formula	symmetry	experiment	functional	remark	net spin moment [μB per atom]
Mn3NiP4	Pm	-	PBE	-	0.0
C3NCl	#11	-	r²SCAN+D4	-	0.0
YBr	P21/m	-	r²SCAN+D4	-	0.0
Ti2ZnN	P63/mmc	-	PBE	-	0.0
NiPd2Zn	P4/mmm	-	r2SCAN	-	0.0
Y2Cu2SeS3	#2	-	r2SCAN	-	0.0
Tl4WO5	#9	-	r2SCAN	-	0.0
RbScHfO4	P-1	-	HSE06	-	0.0
CaReO3	Pnma	-	PBEsol	-	0.0
YTl2	#141	-	r2SCAN	-	0.0
Mg2Hf2Zr3O12	P1	-	PBE	-	0.0
YAsTe	P4/nmm	-	r²SCAN+rVV10	-	0.0
MnHPO3	R-3	-	r²SCAN+U	-	0.0
Pd3S4Cl2	#12	-	r²SCAN+rVV10	-	0.0
Rb2AgPdI6	#14	-	r²SCAN+rVV10	-	0.0
CsInSnCl6	#4	-	HSEsol	-	0.0
CaAl2Se4	#125	-	r2SCAN	-	0.0
InAlP2	P-4m2	-	r²SCANh	-	0.0
orthorhombic samarium nickelate	-	-	PBE	4f moments left out	0.2
TaOs	#62	-	PBE	-	0.0
CaLa2Au3Sn3	R3m	-	r2SCAN	-	0.0
zinc telluride (ZnTe)	#164	-	r²SCAN+rVV10	-	0.0
NaLiCrO4	#74	-	r2SCAN	-	0.0
Eu3IBrF4	#107	-	r²SCAN+rVV10	the magnetic order is undecided	2.3
B2S2O9	#5	-	PBE	-	0.0
ErIrSn	#189	-	PBE	4f moments left out	0.0
lithium aluminum selenide (LiAlSe2)	#26	-	HSEsol	-	0.0
Lu4Ta2O11	#3	-	PBE	-	0.0
Heusler ScCo2Sn	-	saturation moment per atom = 0.255 μB (at 4.2 or 5 K)	PBE	-	0.3
Na2BeSi5O12	I-4	-	r2SCAN	-	0.0
Tl2TiOBr4	P4mm	-	r²SCAN+rVV10	-	0.0
Lu2ScAu2	#164	-	r2SCAN	-	0.0